Computed values

Formula, Space group, Case, Method, Remark, top zone-centre optical mode [cm-1]
rhombohedral ordered HgSi0.25Ge0.75, "R3m, #160", on the lattice of Sn4SiGe3, r²SCAN, without LO-TO splitting, 297